DFT results

Sn₂Ag₃Ni₃ (space group P-6m2, no. 187) | TM | volume: 15 Å³/atom
AlGa₅As₆ (space group P31m, no. 157) | HSE06 | calculated lowest direct bandgap: 1.459 eV
Zr₂PbBa₃O₉ (space group P-3m1, no. 164) | optB86b-vdW+U | calculated lowest direct bandgap: 3.284 eV
PtGe₂ (space group Fm-3m, no. 225), on the lattice of PtSn2 | WC | electronic density of states near the Fermi level (within about 0.2 eV): 0.546 states/eV per atom
In₂GeS (space group I-42d, no. 122) | HSE06 | effective mass of electrons: 0.05 mₑ
KGeTaO₅ (space group C2/c, no. 15) | PBEsol | hole effective mass (harmonic mean over directions): 2.438 mₑ
Sr2TaNbF14 (space group Pm) | HSE06 (remark: doubtful: it includes the strain energy of another functional's geometry) | mixing energy relative to SrTaF₇ and SrNbF₇ in the P21/m structure: 0.001 meV per atom
PtAl7 (space group P-1) | PBEsol | wavenumber of the lowest-lying optical phonon at the Brillouin zone centre (negative if imaginary): 71.05 cm-1 | dimensionless electron–phonon coupling λel-ph: 0.489 | electronic mean free path at room temperature: 9.060 nm
PbAg₂Br₄ (space group C2/m, no. 12) | PBEsol | volume: 30 Å³/atom
RuSrP (space group P4/nmm, no. 129) | MACE-MPA-0 (machine-learned potential) | ΔHf: -0.9 eV atom⁻¹
SnGe₅S₂Te₄ (space group Cm, no. 8) | PBEsol | calculated energy gap: 0.3 eV
CuNiAgTa (space group I-4m2, no. 119) | PBEsol | incompressibility: 192 GPa